With r2SCAN, we obtain for AgMgF6 (space group P-31c) an elastic modulus c11 of 65.5 GPa, an elastic modulus c12 of 26.1 GPa, an elastic modulus c13 of 35.6 GPa, an elastic modulus c33 of 93.3 GPa, an elastic modulus c44 of 41.1 GPa and an elastic modulus c15 of -1.3 GPa.
Calculations on ordered Sr1.5Ca0.5NI (space group #8) with r²SCAN+rVV10 yield a NN Ca–N separation of 2.49 angstrom, a NN Sr–N separation of 2.61 angstrom and a NN Sr–I separation of 3.32 angstrom.
With r2SCAN, we obtain for Sr2AuZn2 (space group #38) a n(Au 5d) per atom summed over filled states of 9.8, a barycentre of the filled part of the Au 5d band referenced to the Fermi energy of -4.86 eV, a n(Zn 3d) per atom summed over filled states of 10 and a barycentre of the filled part of the Zn 3d band referenced to the Fermi energy of -7.40 eV.
With r²SCAN+rVV10, we obtain for Hg3TaSe2F6 (space group #12) an effective mass of electrons in the layer plane of 1.3 m_e, an electron effective mass for density of states calculations of 2.4 m_e, an electron effective density of states (Nc) at room temperature of 9.4e+19 per cm³, a gap to the next-higher conduction band in the same spin channel of 0.73 eV, an effective mass of holes of 1.9 m_e and an effective mass of holes within the layers of 1.5 m_e.
Calculations on ordered Cs0.5Li0.5YS2 (space group #63) with HSE06 yield a calculated band gap of 2.88 eV.
Calculations on Mn3Cr3Se8 (space group #166) with r2SCAN yield an EFG tensor eigenvalue Vzz for Cr of -0.82 ×10²¹ V/m², a (Vxx − Vyy)/Vzz at the Cr site of 0.75, a magnitude of the Cr quadrupole coupling constant of 2.97 MHz and a highest pure quadrupole resonance frequency of chromium of 1.62 MHz.
Calculations on ZnBe2Cl6 (space group #15) with r2SCAN yield an electron effective mass at 6° from the normal to the bc plane of 0.53 m_e, an electron effective mass along b of 0.70 m_e and an effective mass mn* for electrons 6° away from the c axis of 1.7 m_e.
Calculations on Rb2AuI5 (space group #107) with HSE06 yield a calculated smallest valence-to-conduction band separation at the same k-point of 0.92 eV, a calculated Eg (with SOC) of 0.73 eV and a calculated spin-orbit-corrected direct band-gap energy of 0.83 eV.